At the PET-OMat-S (machine-learned potential) level, NiPdPtFe₃ in Pmm2, No. 25 (remark: without LO-TO splitting) shows a highest zone-center phonon frequency of 240 cm⁻¹. According to SevenNet-0 (machine-learned potential), TiTaN₂ in P-6, No. 174 has a volume of 11.0 Å³ per atom. According to optB88-vdW, cotunnite-type CaH₂ in Pnma, No. 62 has a hole mass (harmonic mean over directions) of 1.678 m_e. At the GLLB-SC level, CuPt-ordered Ga₂PAs (+0.75% (0001) biaxial strain) shows a hole mass (harmonic mean over directions) of 0.149 m_e.